With r2SCAN on HSE06 geometries, we obtain for the Zr<sub>Hf</sub>-Cu<sub>i</sub> associate in monoclinic hafnium oxide (charge 0, spin 1/2, about C1 symmetry, nucleus: Zr with 7 O at 2.10 to 2.32 Å and 1 Cu at 2.55 Å, part of the defect and with the most spin) (remark: this charge is never the stable one) a Voronoi spin population of the atom of 0.235 electrons.